When TeSeF (P-1) is calculated with r2SCAN+rVV10 (remark: metallic, and in good metals electrons carry most of the heat), the B/G is 1.75, the longitudinal wave speed cL is 2.85 km/s, the transverse sound velocity is 1.62 km/s, the mean sound speed is 1.80 km/s, the θD is 191 K and the glass limit of κ_lat is 0.43 W/(m·K). When Y2OS2 (P21/c) is calculated with HSE06, the theoretical bandgap is 3.58 eV. We ran r2SCAN on Li₄MgPt₂In (P-4m2) and found that its imaginary dielectric function ε2 (interband only) at 0.5 eV is 114, its imaginary dielectric function ε2 (interband only) at 0.75 eV is 66, its imaginary dielectric function ε2 (interband only) at 1 eV is 35, its imaginary dielectric function ε2 (interband only) at 1.25 eV is 26, its imaginary dielectric function ε2 (interband only) at 1.5 eV is 15 and its imaginary dielectric function ε2 (interband only) at 2 eV is 8.6. We ran r2SCAN+rVV10 on Fr₄TlSbCl₁₂ (P4/mmm) and found that its electron occupation of the 6s subshell per thallium atom is 1.0, its thallium 6s band centre (filled states only, valence band top at zero) is -5.35 eV, its electron occupation of the 6p subshell per thallium atom is 1.4, its electron occupation of the 5s subshell per antimony atom is 1.3, its antimony 5s band centre (filled states only, valence band top at zero) is -11.14 eV and its electron occupation of the 5p subshell per antimony atom is 2.2. When Bi₄GeTe₇ (P-3m1) is calculated with r2SCAN+rVV10 shifted to the HSE06 gap, the theoretical onset energy in excess of the band gap Eg is 0.13 eV, the absorption threshold for vertical transitions at α = 10 μm⁻¹ is 1.39 eV, the optical absorption coefficient for vertical transitions at a wavelength of 589 nm is 100 per μm and the η_max of an ideal 0.5 μm thick solar cell (direct transitions only) is 27.7 %. When SrFe₂F₆ (C2/m) is calculated with r2SCAN+U, the cell volume per atom is 15.4 Å³/atom. We ran HSE06 on CrSnF4 (C2/c) and found that its theoretical lowest direct bandgap is 3.25 eV and its bandgap calculated with spin–orbit coupling (SOC) is 2.96 eV. When Ti₂GeSi₃ (Pmmn) is calculated with r2SCAN, the electronic DOS at the Fermi energy is 0.22 per eV per atom. When Ti₂NiAs (P2₁/m) is calculated with r2SCAN, the elastic constant C44 is 114 GPa, the elastic constant C55 is 75.3 GPa, the elastic constant C66 is 98.0 GPa, the elastic constant C15 is -15.7 GPa, the elastic constant C25 is 4.7 GPa and the elastic constant C35 is -15.5 GPa. When Li₅NpSe₅ (C2/m) is calculated with r2SCAN, the Li–Se nearest-neighbor distance is 2.53 Å and the Np–Se nearest-neighbor distance is 2.70 Å. We ran HSE06 on PuTiCl₆ (C2/m) and found that its theoretical lowest direct bandgap is 2.63 eV. When RbPdPu₂S₄ (Cmcm) is calculated with r2SCAN, the local magnetic moment on Pd is -0.33 μB and the local magnetic moment on Pu is 4.60 μB. When Rb₅As₂Br₂ (Cmce) is calculated with r2SCAN+rVV10, the m*h,∥c is 23 m0 and the effective hole mass parallel to b is 26 m0. We ran r2SCAN+rVV10 on AgMoBrCl₆ (P1) and found that its Mo–Cl nearest-neighbor distance is 2.25 Å and its Ag–Br nearest-neighbor distance is 2.48 Å. When CsNa₃PbO₄ (P-1) is calculated with r2SCAN shifted to the HSE06 gap, the long-wavelength refractive index is 1.82, the high-frequency relative permittivity is 3.30, the RI at 589 nm is 1.90, the birefringence in the long-wavelength limit is 0.026, the optical anisotropy Δn (589 nm) is 0.027 and the Abbe number is 11. When HoCo4B4 (P42/nmc) is calculated with r2SCAN, the mean Bader charge on holmium atoms is 1.70 e, the mean Bader charge on cobalt atoms is 0.00 e and the mean Bader charge on boron atoms is -0.42 e.